First-principles data

Compound & Symmetry & Case & Theory & Remark & Result \\
\hline
tungsten disilicide & I4/mmm & vacancy-mediated migration of cobalt, occupying the W lattice site, associated with a missing W atom & PBEsol on r2SCAN geometries & not checked against measurements; an upper bound; activation energies built on it missed their lab check & migration barrier within the (001) plane 6.51 eV; E$_{m}$ (3D), upper bound 7.00 eV; energy of the highest solute–vacancy exchange transition state above the lowest-energy solute–vacancy pair 3.47 eV \\
diffusion of the pair of substitutional Cr and a vacancy on Al sites along the (01-12) twin boundary in corundum Al2O3 & - & defect charge state -3 & DFT-r2SCAN & not checked against measurements; no finite-size charge correction & migration barrier along [2$\bar{1}$$\bar{1}$0] 1.70 eV; migration barrier along [01$\bar{1}$$\bar{1}$] 2.34 eV; lowest activation energy for migration along the boundary minus that in the bulk -1.30 eV \\
the Si adatom on Si/Ti-terminated C54 TiSi2(100) & - & ideal cut, with a the shortest axis and c the longest & RPBE & the same calculation in r2SCAN missed its lab check on pure metals' adatoms; a lower path may exist; this ideal face wouldn't be stable in equilibrium; the path runs obliquely to this direction & migration barrier along [0$\bar{1}$1] 1.25 eV; energy barrier to migration at right angles to [0$\bar{1}$1] 1.25 eV \\
Ti2N & P42/mnm & Cu migration by the vacancy mechanism, on Ti's site, paired with a vacancy of Ti & PBEsol on r2SCAN geometries & not checked against measurements; activation energies built on it missed their lab check & 3D migration barrier 2.32 eV; energy of the highest solute–vacancy exchange transition state above the lowest-energy solute–vacancy pair 0.67 eV \\
fcc iridium & - & iridium vacancy diffusion, path: a nearest-neighbour hop & DFT-r2SCAN & - & diffusion energy barrier 2.66 eV \\
adsorbed Si atom on Si-terminated OsSi(111) (CsCl structure) & - & ideal bulk truncation, energetically most favorable termination & RPBE & the same calculation in r2SCAN missed its lab check on pure metals' adatoms; this ideal face wouldn't be stable in equilibrium & migration energy E$_{m}$ 0.59 eV \\
Al1 C1 Ta2 & P6$_{3}$/mmc & vacancy-mediated migration of cobalt, occupying the Al lattice site, associated with a missing Al atom & HSE06 on r2SCAN geometries & not checked against measurements; a lower path may be missing; a hybrid on so coarse a k-mesh is unreliable in a metal; activation energies built on it missed their lab check & migration barrier within the (001) plane 0.95 eV; energy of the highest solute–vacancy exchange transition state above the lowest-energy solute–vacancy pair 0.95 eV \\
Pt vacancy on Al-terminated fluorite PtAl2(111) & - & ideal bulk truncation, energetically most favorable termination & DFT-r2SCAN & this method missed its lab check on pure metals' adatoms & migration energy E$_{m}$ 2.17 eV; sum of formation and migration energies for diffusion, stoichiometric composition at 300 °C 3.80 eV \\
zirconium diboride & P6/mmm & interstitial copper (Cu$_{i}$) diffusion & HSE06 on r2SCAN geometries & not checked against measurements; a hybrid on so coarse a k-mesh is unreliable in a metal & migration barrier within the (001) plane 2.53 eV \\
hexagonal lanthana & - & V$_{O}$-mediated N$_{O}$ diffusion, path: the lowest for long-range travel within one plane, charge -1 & DFT-HSE06 & not checked against measurements & diffusion energy barrier 1.89 eV \\
Al1 Zr1 & Cmcm & substitutional Al on the Zr sublattice paired with a single Zr vacancy & RPBE & the same calculation in r2SCAN missed its lab check on diffusion in compounds; its lowest form is Al vacancy plus 2 × Al on Zr's site & migration barrier along the a axis 1.62 eV; activation energy for diffusion along a (formation + migration), stoichiometric crystal at 300 °C 5.22 eV; a-direction migration barrier E$_{m}$ (reference: lowest metastable intermediate on the path) 1.40 eV; E$_{TS}$ for migration along [100], with the unreconstructed defect as the energy zero 1.52 eV; migration energy E$_{m}$ (∥ c) 1.53 eV; E$_{a}$ of diffusion along [001], formation energy included, stoichiometric material at 300 °C 5.13 eV \\
hafnon (hafnium orthosilicate) & - & interstitial lanthanum (La$_{i}$) diffusion, path: the lowest for long-range travel along one line, charge +3 & DFT-HSE06 & not checked against measurements & diffusion energy barrier 1.62 eV; volume of migration, defined as +∂E$_{m}$/∂p 5.2 Å^3; ∂E$_{m}$/∂ε$_{biax}$ in the (001) plane, tensile strain positive -516 meV/%; smallest signed change in migration barrier per unit tensile strain over all orientations, uniaxial stress along [100] -303 meV/%; highest change in migration barrier per unit tensile strain over all orientations, uniaxial stress along [100] -188 meV/% \\
Al2 Sc1 & Fd$\bar{3}$m & Al$_{i}$ center & RPBE & the same calculation in r2SCAN missed its lab check on diffusion in compounds; a lower path may exist & diffusion energy barrier 0.13 eV; diffusion activation energy Q, E$_{f}$ + E$_{m}$, stoichiometric composition at 300 °C 3.71 eV; E$_{m}$ relative to the lowest metastable minimum on the path 0.06 eV \\
scandium trialuminide & Pm$\bar{3}$m & vacancy-mediated migration of nickel, occupying the Al lattice site, associated with a missing Al atom & optB86b-vdW on r2SCAN geometries & not checked against measurements; activation energies built on it missed their lab check & 3D migration barrier 1.17 eV; energy of the highest solute–vacancy exchange transition state above the lowest-energy solute–vacancy pair 1.17 eV \\
Rh & Fm-3m & He migration by the interstitial mechanism, path: the lowest for long-range travel & DFT-r2SCAN & - & diffusion energy barrier 0.13 eV \\
calcium monosilicide & Cmcm & Ca$_{i}$ center & RPBE & the same calculation in r2SCAN missed its lab check on diffusion in compounds; a lower path may exist & E$_{m}$ along b 1.29 eV; total diffusion barrier along the b axis including defect formation, at stoichiometry and 300 °C 5.03 eV \\